Simulation summary

breaking of the Si-Ge bond in a cluster model of SiGe, SiH(GeH3)(SiH3)-GeH3, on reaction with HF2⁻ in the aqueous phase, explicit solvation by 3 further H2O, 1 mol dm⁻³ etchant, associative mechanism as an alternative to the lowest route found | LC-ωPBE-D3(BJ)/SMD//B3LYP-D4 (remark: this method missed its lab check; ωB97M-V's barriers for Ge and SiGe are far above those from measured etch rates) | Gibbs energy barrier at 25 °C (largest rise from the reactants or any minimum reached first): 129.2 kJ/mol